{"compound": "Co", "space_group": "Fm-3m", "system": "O bound to a monovacancy, FM state, O 5-fold coordinated to Co", "method": "r2SCAN on rescaled RPBE geometries", "remark": "not checked against measurements; this functional tends to overestimate metals' moments", "Eb of interstitial O to the vacancy (no ZPE, Eb > 0 for attraction) [eV]": 1.07, "O–vacancy binding energy (relative to interstitial O, positive for attraction, including RPBE zero-point energy) [eV]": 1.08}
{"compound": "Ti", "space_group": "P63/mmc", "system": "O bound to a monovacancy, O adjacent to 5 Ti", "method": "r2SCAN", "remark": "not checked against measurements; a site further from the vacancy may bind it more", "Eb of interstitial O to the vacancy (no ZPE, Eb > 0 for attraction) [eV]": -0.03, "E_bind(O_i–vacancy) incl. ZPE (attraction positive) [eV]": -0.02}
{"compound": "RuSi", "space_group": "Pm-3m", "system": "O trapped at a vacancy of Si, O next to 1 Si", "method": "RPBE on rescaled r2SCAN geometries", "remark": "not checked against measurements", "Eb of interstitial O to the vacancy (no ZPE, Eb > 0 for attraction) [eV]": 0.99, "Eb(O–vacancy) for interstitial O (positive = bound, incl. r²SCAN ZPE) [eV]": 0.97}
{"compound": "TiSi", "space_group": "Pnma", "system": "O at a vacancy trap on the Si sublattice, O adjacent to 5 Ti", "method": "PBEsol on rescaled r2SCAN geometries", "remark": "not checked against measurements", "Eb of interstitial O to the vacancy (no ZPE, Eb > 0 for attraction) [eV]": 3.14, "Eb(O–vacancy) for interstitial O (positive = bound, incl. r²SCAN ZPE) [eV]": 3.14}
{"compound": "Pd2Si", "space_group": "P-62m", "system": "O at a vacancy trap on the Pd sublattice, lowest-energy Pd site, O coordinated to 2 Si", "method": "r2SCAN", "remark": "not checked against measurements; the whole cell distorts, so it may depend much on the cell's size", "Eb of interstitial O to the vacancy (no ZPE, Eb > 0 for attraction) [eV]": 1.14, "E_bind(O_i–vacancy) incl. ZPE (attraction positive) [eV]": 1.13}
{"compound": "CuAl2", "space_group": "I4/mcm", "system": "O trapped at a vacancy of Cu, O next to 4 Al", "method": "PBEsol on rescaled r2SCAN geometries", "remark": "not checked against measurements", "Eb of interstitial O to the vacancy (no ZPE, Eb > 0 for attraction) [eV]": 0.11, "Eb(O–vacancy) for interstitial O (positive = bound, incl. r²SCAN ZPE) [eV]": 0.11}
{"compound": "Ni3Al", "space_group": "Pm-3m", "system": "O at a vacancy trap on the Al sublattice, O adjacent to 4 Ni and 1 Al", "method": "r2SCAN+rVV10 on rescaled r2SCAN geometries", "remark": "not checked against measurements; run without spin, though r2SCAN would give the crystal moments", "Eb of interstitial O to the vacancy (no ZPE, Eb > 0 for attraction) [eV]": 1.14, "Eb(O–vacancy) for interstitial O (positive = bound, incl. r²SCAN ZPE) [eV]": 1.13}
{"compound": "Ti5Si3", "space_group": "P63/mcm", "system": "O trapped at a vacancy of Si, O next to 3 Ti", "method": "r2SCAN+rVV10 on rescaled r2SCAN geometries", "remark": "not checked against measurements; a site further from the vacancy may bind it more", "Eb of interstitial O to the vacancy (no ZPE, Eb > 0 for attraction) [eV]": -0.79, "Eb(O–vacancy) for interstitial O (positive = bound, incl. r²SCAN ZPE) [eV]": -0.78}
{"compound": "Mo3Al", "space_group": "Pm-3n", "system": "O at a vacancy trap on the Al sublattice, O adjacent to 4 Mo", "method": "r2SCAN", "remark": "not checked against measurements", "Eb of interstitial O to the vacancy (no ZPE, Eb > 0 for attraction) [eV]": 1.71, "E_bind(O_i–vacancy) incl. ZPE (attraction positive) [eV]": 1.74}
{"compound": "TiB2", "space_group": "P6/mmm", "system": "O at a vacancy trap on the B sublattice, O adjacent to 1 B", "method": "RPBE on rescaled r2SCAN geometries", "remark": "not checked against measurements", "Eb of interstitial O to the vacancy (no ZPE, Eb > 0 for attraction) [eV]": 3.17, "Eb(O–vacancy) for interstitial O (positive = bound, incl. r²SCAN ZPE) [eV]": 3.20}
{"compound": "RuAl", "space_group": "Pm-3m", "system": "O at a vacancy trap on the Al sublattice, O with 2 Al and 2 Ru neighbors, one Ru leaving its site to form the antisite Ru_Al", "method": "RPBE on rescaled r2SCAN geometries", "remark": "not checked against measurements; the lone vacancy reconstructs, with one Ru atom moved from its own site to a site of Al", "Eb of interstitial O to the vacancy (no ZPE, Eb > 0 for attraction) [eV]": 0.99, "Eb(O–vacancy) for interstitial O (positive = bound, incl. r²SCAN ZPE) [eV]": 1.01}
{"compound": "Ti2AlC", "space_group": "P63/mmc", "system": "O trapped at a vacancy of Ti, O next to 3 Ti, one Al atom moved from its own site to a site of Ti", "method": "RPBE on rescaled r2SCAN geometries", "remark": "not checked against measurements; the lone vacancy reconstructs, with one Al atom moved from its own site to a site of Ti", "Eb of interstitial O to the vacancy (no ZPE, Eb > 0 for attraction) [eV]": 0.69, "Eb(O–vacancy) for interstitial O (positive = bound, incl. r²SCAN ZPE) [eV]": 0.69}
{"compound": "Zr", "space_group": "P63/mmc", "system": "O trapped at a vacancy, O next to 5 Zr", "method": "PBEsol on rescaled r2SCAN geometries", "remark": "not checked against measurements; a site further from the vacancy may bind it more", "Eb of interstitial O to the vacancy (no ZPE, Eb > 0 for attraction) [eV]": -0.03, "Eb(O–vacancy) for interstitial O (positive = bound, incl. r²SCAN ZPE) [eV]": -0.03}
{"compound": "Al", "space_group": "Fm-3m", "system": "O bound to a monovacancy, O adjacent to 3 Al", "method": "PBEsol on rescaled r2SCAN geometries", "remark": "not checked against measurements", "Eb of interstitial O to the vacancy (no ZPE, Eb > 0 for attraction) [eV]": 0.06, "Eb(O–vacancy) for interstitial O (positive = bound, incl. r²SCAN ZPE) [eV]": 0.06}
{"compound": "WC", "space_group": "P-6m2", "system": "O trapped at a vacancy of C, O next to 6 W and 8 C", "method": "PBEsol on rescaled r2SCAN geometries", "remark": "not checked against measurements", "Eb of interstitial O to the vacancy (no ZPE, Eb > 0 for attraction) [eV]": 6.62, "Eb(O–vacancy) for interstitial O (positive = bound, incl. r²SCAN ZPE) [eV]": 6.68}
{"compound": "Ti2N", "space_group": "P42/mnm", "system": "O at a vacancy trap on the N sublattice, O adjacent to 6 Ti", "method": "r2SCAN+rVV10 on rescaled r2SCAN geometries", "remark": "not checked against measurements", "Eb of interstitial O to the vacancy (no ZPE, Eb > 0 for attraction) [eV]": 1.70, "Eb(O–vacancy) for interstitial O (positive = bound, incl. r²SCAN ZPE) [eV]": 1.69}